Calculated properties

Sc6InP2S3 (C2/m) by r²SCAN => electrons per atom (filled shells, P 3p) 4.1, band centre from the Fermi level (filled shells, P 3p) -3.42 eV, electrons per atom (filled shells, S 3p) 4.8, band centre from the Fermi level (filled shells, S 3p) -5.14 eV